| compound | space group | system | method | remark | result |
|---|---|---|---|---|---|
| tetragonal Ag₈In | I4/mmm | (100) facet, 17.3 Å film | DFT-PBEsol | doubtful | density of states within about 0.2 eV of the Fermi level 0.261 states/eV per atom |
| monoclinic MoSi₂O₆ | C2/c | (001) facet, 4.9 Å film | PBEsol+DMFT | - | largest lasting moment of a d shell in the paramagnet 1.808 μB; largest instantaneous moment of a d shell 2.154 μB |